Q: What does vdW-DF3-opt2 give for the (11-20) surface of HfCu2 in P6/mmm (12.7 Å film) (remark: doubtful: it includes the strain energy of another functional's geometry)?
A: The specific surface energy is 2.23 J/m².